Calculated properties

Crystal, Symmetry, Case, Functional, Remark, Result
diamond cubic Si, Fd-3m, "Al on Si's site next to interstitial Cr, charge 0, spin 5/2, about C3v symmetry, nucleus: Cr with 9 Si at 2.50 to 2.77 Å and 1 Al at 2.51 Å, part of the defect and with the most spin", HSE06, -, net unpaired spin inside the atomic Voronoi polyhedron 3.978 electrons; s-projected spin magnetization within the atom's PAW sphere 0.033 electrons; spin-up minus spin-down p occupation in the atom's PAW sphere 0.038 electrons; integrated d spin density inside the atomic PAW sphere 3.723 electrons
the gas-phase oxidative addition Ir(CH2CHCH2)(CO)2 + NH3 → IrH(CH2CHCH2)(NH2)(CO)2, -, -, ωB97M-V//ωB97X-D3(BJ), "this method missed its lab check on transition metals' reaction enthalpies; a species has a lower, rearranged form", ΔH_rxn at 298 K 41.7 kJ/mol; Gibbs free energy of the products relative to the reactants at 100 °C and 1 bar 99.2 kJ/mol; Gibbs free energy of the products relative to the reactants at 200 °C and 1 bar 114.5 kJ/mol; Gibbs free energy of the products relative to the reactants at 300 °C and 1 bar 129.5 kJ/mol; Gibbs free energy of the products relative to the reactants at 400 °C and 1 bar 144.3 kJ/mol